According to r2SCAN molecular dynamics, the recoil ejection of I from the surface of hydrogen-terminated silicon (100)-(2×1) with singly capped dimer atoms and 6.8 × 10¹⁴ cm⁻² of iodine in place of hydrogen (outward normal impulse on an outermost iodine atom bound to 1 surface silicon atom, recoil energy 3.732 eV, one trajectory in a 1.18 nm² simulation cell at 0 K) has a force pulling the I atom back toward the surface at 23.62 fs of 1.83 eV/Å, a force pulling the I atom back toward the surface at 47.47 fs of 1.85 eV/Å, a force pulling the I atom back toward the surface at 79.26 fs of 1.56 eV/Å, a force pulling the I atom back toward the surface at 122.98 fs of 0.58 eV/Å and a force pulling the I atom back toward the surface at 174.65 fs of 0.22 eV/Å.

According to r2SCAN+rVV10, a surface O atom (bonded to 2 Zn, and to In of the adsorbate; 0.2 Å above the adsorbate-free surface's top heavy atom) beside the adsorbed product of the step O-InEt2* + H2O → O-InEt(OH)* + C2H6 (earlier: InEt3 binds at O-H and loses Et as C2H6) on hydroxylated wurtzite ZnO(0001) with a bridging OH density of 5.6 × 10¹⁴ cm⁻² (adsorbate coverage of 0.92 per nm²) (remark: the slab has an unscreened polarization field; the product may have lower forms) has an O-Zn bond length (min) of 1.97 angstrom, a max. O-Zn bond distance of 2.10 angstrom and an oxygen–indium bond distance to the adsorbate of 2.01 angstrom.

According to r2SCAN ΔSCF on r2SCAN+rVV10 geometries, a Hf atom (in a molecule with no bond to the surface; bonded to O and 11 C) of intact adsorbed Hf(MeCp)2Me(OMe) on α-cristobalite SiO2(101) with 2.4 OSiMe3 and 2.4 OH per nm² (coverage 0.61 per nm²) (remark: not checked against measurements; one of several forms of this termination; less sure for a transition metal in a compound) has a core-level Hf 4f7/2 binding-energy shift (relative to Hf bonded to O and 11 C in gaseous Hf(MeCp)2Me(OMe)) of -0.72 eV, an initial-state part of the Hf 4f7/2 shift (relative to Hf bonded to O and 11 C in gaseous Hf(MeCp)2Me(OMe)) of -0.14 eV and a final-state (screening) part of the Hf 4f7/2 shift (relative to Hf bonded to O and 11 C in gaseous Hf(MeCp)2Me(OMe)) of -0.58 eV.

At the r2SCAN level, an H atom (neighbours Zn at 1.66 Å (which has 3 O), In at 2.12 Å (4 O); nearest O at 2.50 and 2.57 Å) at an O vacancy holding one H (charge -1; as H on metal; the missing O was bonded to 2 In and 2 Zn; nearest metals In at 1.7 Å, Zn at 1.9 Å, In at 2.1 Å, Zn at 2.4 Å and Ga at 3.4 Å) in melt-quenched amorphous InGaZnO₄ (quench rate 3 K/ps) (remark: such values missed their lab check, which had only other elements; a learned potential made the glass; it may ionize in a larger cell; metals trap two of the electrons, and in HSE06 such forms are almost never as stable as charge +1) shows a ²H quadrupole coupling C_Q (eQV_zz/h) of 0.056 MHz and an electric-field-gradient (EFG) asymmetry η of 0.11.

At the rev-vdW-DF2 level, adsorbed C₆H₆ on the mixed Ru/Si-terminated (110) surface of CsCl-type RuSi with a precoverage of 14.4 Si atoms per nm² (0.97 nm² of surface per periodic cell) (remark: this method missed its lab check on clean surfaces) shows a ΔE_ads (negative for stable adsorption) of -0.53 eV.

At the HSE06 ΔSCF on r2SCAN geometries level, the (O_N + Si_B) complex in h-BN (at the measured lattice, charge 0, atom: O with 2 B at 1.44 Å and 1 Si at 1.91 Å, part of the defect) (remark: such values missed their lab check) shows an O 1s core-level shift with respect to O_N in the +1 charge state of -2.72 eV.

According to harmonic transition-state theory on optB88-vdW//rev-vdW-DF2, bond cleavage in adsorbed SiBrI₂ yielding SiI₂* + Br* on the Mo/Si termination of tetragonal MoSi₂(110) (remark: the same calculation in rev-vdW-DF2 missed its lab check on barriers) has a log10 of the forward rate coefficient in s⁻¹ at 200 °C of 9.3, a log10 of the forward rate coefficient in s⁻¹ at 300 °C of 9.9, a log10 of the forward rate coefficient in s⁻¹ at 400 °C of 10.2 and a log10 of the reverse reaction rate per site in s⁻¹ at unit coverages and 300 °C of 8.3.

According to r2SCAN, an O atom (bonded to 4 Zn; 2.70 Å from the defect) at interstitial H (charge -1; as H on metal; nearest metals Zn at 1.7 Å, Zn at 1.7 Å, Zn at 1.9 Å, Zn at 3.1 Å and Zn at 3.2 Å) in amorphous In-Zn oxide (In:Zn = 1:5) (remark: not checked against measurements; a learned potential made the glass; usually not the lowest form at this charge; without the cell's charged background, about 0.2 eV higher per unit of positive charge; with the core hole its sign may differ) has a ΔEB(O 1s, initial state) with respect to the pristine-film O average of 0.21 eV and an O 1s binding energy shift in the initial-state approximation, relative to the same atom without the defect of 0.21 eV.

At the HSE06 on r2SCAN geometries level, a vacant Ga site at the Ga-core 30° Shockley partial dislocation in GaP [F4̄3m, #216] (Burgers vector 1/6⟨112⟩, line along ⟨110⟩, glide plane (111), core structure: glide set, with its core atoms paired along the line, one defect per 15.4 Å of line) (remark: not checked against measurements; includes the potential of a charged line, which depends on the cell) shows a core-site defect level (+2/0) above bulk Ev of 0.75 eV and a core-site defect level (0/-1) above bulk Ev of 0.81 eV.

According to r2SCAN, Mg_Ta in TaC [Fm3̄m, #225] (element-rich limits at μi = μi(pure element) or where a vacancy formation energy reaches zero, other compounds neglected) (remark: not checked against measurements) has a Mg impurity formation energy in the Ta-rich limit, referenced to bulk Mg of 0.28 eV and a Mg impurity formation energy in the C-rich limit, referenced to bulk Mg of -0.35 eV.

At the harmonic transition-state theory on r2SCAN+rVV10//rev-vdW-DF2 level, the reaction Ni(CH2CHCH2)(Cp)* → Ni(Cp)* + CH2CHCH2* on Ni-terminated δ-Ni2Si(100) (axes b < a < c) precovered with 7.6 H per nm² (1.05 nm² of surface per periodic cell) (remark: the same calculation in rev-vdW-DF2 missed its lab check on clean surfaces' barriers; the layer rearranges into a higher form than its reference, and a lower one may exist; an adsorbate's ring lies on the surface, and has nearly left its metal; close to its periodic image, so may depend on the cell's size; a lower path may have been missed; only an estimate, as no saddle converged; may be too fast, as any rise to the separated fragments isn't counted) shows a log10 of the forward rate coefficient in s⁻¹ at 200 °C of 6.7, a log10 of the forward rate coefficient in s⁻¹ at 300 °C of 8.0 and a log10 of the forward rate coefficient in s⁻¹ at 400 °C of 8.9.

According to r2SCAN, a Ga atom (bonded to 4 O; 3.54 Å from the defect) at interstitial H (charge -1; as H on metal; nearest metals Ga at 1.5 Å, Ga at 3.3 Å, Zn at 3.3 Å, Ga at 3.3 Å and Ga at 3.4 Å) in amorphous GaZnO_x (Ga/Zn = 2/1) (remark: such values missed their lab check; a learned potential made the glass; usually not the lowest form at this charge; includes a lasting rearrangement of the glass) has a gallium-71 quadrupolar coupling C_Q of 10.6 MHz and an electric-field-gradient (EFG) asymmetry η of 0.06.

According to PBEsol on r2SCAN geometries, vacancy-assisted Ag migration in AlRh [Pm3̄m, #221] (substituting for Al, as a complex with a vacant Al site) (remark: not checked against measurements; activation energies built on it missed their lab check) has a migration barrier in all three dimensions of 2.60 eV and a highest saddle-point energy for solute jumps, relative to the most stable solute–vacancy pair of 2.60 eV.

At the ωB97M-V//ωB97X-D3(BJ) level, the gas-phase dissociative ionization e⁻ + Se(NH2)(NEt2) → Se(NEt2)⁺ + NH2 + 2 e⁻ (remark: not checked against measurements) shows a 0 K thermochemical limit for the reaction of 9.71 eV.

At the optB88-vdW//rev-vdW-DF2 level, the fragmentation of adsorbed Al(CH₃)₂Cl₂ into Al(CH₃)Cl₂ and CH₃ adspecies on Al-terminated Ni₂Al₃(101̄1) (remark: this method puts whole depositions too far uphill) shows an energy of reaction with all species adsorbed separately of -0.76 eV.

According to optB88-vdW//rev-vdW-DF2, AlH(CH₃)₂ on Al/Sc-terminated Al₃Sc(111) + 2.5 Me-amd/nm² precoverage (2.03 nm² cell, Me-amd: N,N'-dimethylacetamidinate) (remark: the same calculation in rev-vdW-DF2 missed its lab check on clean surfaces) has a ΔE_ads (negative for stable adsorption) of -1.69 eV.

At the r2SCAN on HSE06 geometries level, the (Sc_Al + Y_Al) complex in wurtzite AlN [P6₃mc, #186] (charge -1, spin 1/2, about C1 symmetry, nucleus: Al with 4 N at 1.85 to 1.90 Å, 3.16 Å from the atom with the most spin) shows a ²⁷Al CQ of -2.82 MHz and a Voronoi atomic spin population ρ of 0.006 electrons.

At the RPBE on rescaled r2SCAN geometries level, (100) cleavage with Mn replacing Cu atoms at the fracture plane in Cu [Fm3̄m, #225] (Γ_Mn = 3.92 nm⁻² (1 per 4 primitive 2D cells), cell charge q = 0, cleaved between atomic planes spaced by 1.79 Å) (remark: not checked against measurements) shows a change in work of separation per Mn solute atom vs. the undoped crystal, without surface relaxation of 0.14 eV, a rigid-block cohesive strength estimated at the separation of maximum traction in r2SCAN of 18.3 GPa and a relative change in cohesive strength vs. the pure crystal (estimated at the r2SCAN peak-stress separation) of 0.5 %.

At the r2SCAN molecular dynamics level, the recoil ejection of MoH from the surface of initially clean Mo(110) with 21.5 H atoms added per nm² (outward-normal kick to the whole MoH group incl. shared ligands, 10 Mo-Mo, 3 Mo-H and 1 H-Mo bonds to the surface, Mo 1.17 Å below the highest atom, 0.84 nm² cell, 0 K) (remark: this method missed its lab check on differences between elements' cohesive energies; it probably has to squeeze past another atom) shows a threshold recoil energy (at which the Mo leaves as Mo) of 10.0 eV.

At the transition-state theory on rev-vdW-DF2 level, Re/1T-ZrS₂ monolayer (single adatom) (remark: the same calculation in r2SCAN+rVV10 missed its lab check on barriers; the prefactor is assumed, and may be tenfold off) shows a single-path hopping rate in the most favourable direction at 25 °C of 0.92 s⁻¹, a single-path hopping rate in the most favourable direction at 100 °C of 440 s⁻¹, a single-path hopping rate in the most favourable direction at 250 °C of 530000 s⁻¹ and a single-path hopping rate in the most favourable direction at 400 °C of 2.9e+07 s⁻¹.

At the HSE06 level, the (Sb_Sn + Zn_Sn) complex in rutile SnO₂ (charge +1, spin 1, about C1 symmetry, nucleus: Sn with 6 O at 2.00 to 2.14 Å, 2.14 Å from the atom with the most spin) shows a Voronoi atomic spin population ρ of -0.006 electrons, a l = 0 projected spin population in the atom's PAW sphere of -0.004 electrons, a site-projected net spin of p character (PAW sphere) of -0.007 electrons, an integrated d spin density inside the atomic PAW sphere of -0.002 electrons and a f-electron spin density integrated over the atomic PAW sphere of 0.001 electrons.

At the r2SCAN+rVV10 level, a regular Ga-O bond near the interface of Al2O3 on Al0.25Ga0.75N(0001) (0.1 Å into the amorphous Al2O3 from interface 1, the Ga face, (0001), of Al0.25Ga0.75N against Al2O3, total charge 0, reaction: Ga-O + H2 → Ga-H + H-O) (remark: one path at one site in one model; not checked against measurements) shows an Ea (forward) of 1.02 eV, a reverse activation energy of 0.47 eV and an EFS − EIS of 0.55 eV.

According to RPBE, adsorbed atomic Si on Ca/Si-terminated CaSi₂(112̄0) (R3̄m phase) (top atoms rearranged into the most stable geometry found in the bulk-terminated surface cell) (remark: not checked against measurements; may depend on the cell's size; uses lower magnetic states in which it wasn't relaxed; this form of the face wouldn't be stable in equilibrium) has an effective energy of formation at 300 °C with respect to the bulk stoichiometric crystal of 0.01 eV.

At the ωB97X-D3(BJ) level, the gas-phase oxidative addition Ru(CH2CHCH2)2 + Si2H6 → Ru(CH2CHCH2)2(SiH3)2 shows a r(Si···Si) in the product, broken bond of 2.99 angstrom, a residual Mayer bond order of the cleaved Si-Si bond in the product of 0.11, a bond length of the shorter of the newly formed Ru-Si bonds in the product of 2.31 angstrom, a product Ru-Si Mayer bond order, shorter of the new bonds of 0.98, a longer new Ru-Si bond length in the product of 2.35 angstrom and a Ru-Si Mayer bond order of the longer new bond in the product of 0.82.